First-principles data

Within r2SCAN meta-GGA, a Ga atom (bonded to 4 O; 3.16 Å from the defect) at interstitial H (charge +1; as a hydroxyl; nearest metals Zn at 2.4 Å, In at 2.5 Å, Zn at 2.8 Å, Zn at 2.9 Å and Ga at 3.2 Å) in amorphous InGaZnO₄ with a low mass density of 4.75 g cm⁻³ (remark: such values missed their lab check; a learned potential made the glass; includes a lasting rearrangement of the glass) is found to have a nuclear quadrupole coupling constant C_Q of ⁷¹Ga of 21.2 MHz and an asymmetry parameter η of the electric field gradient tensor of 0.20.
Within HSE06 on r2SCAN geometries, a Ga atom (bonded to 4 O; 2.65 Å from the defect) at interstitial H (charge +1; as a hydroxyl; nearest metals Ga at 2.4 Å, Ga at 2.5 Å, Ga at 2.6 Å, Ga at 2.6 Å and Ga at 2.7 Å) in Ga₂O₃ in the amorphous state (remark: such values missed their lab check; a learned potential made the glass) is found to have a nuclear quadrupole coupling constant C_Q of ⁷¹Ga of 38.7 MHz.
A Ga atom (bonded to 4 O; 3.26 Å from the defect) at an O vacancy (charge 0; the missing O was bonded to 3 Ga; nearest metals Ga at 1.4 Å, Ga at 1.6 Å, Ga at 3.3 Å, Zn at 3.3 Å and Zn at 3.3 Å) in a-InGaZnO (In:Ga:Zn = 1:3:2) was studied in HSE06 on r2SCAN geometries (remark: such values missed their lab check; a learned potential made the glass), where its nuclear quadrupole coupling constant C_Q of ⁷¹Ga equals -10.3 MHz.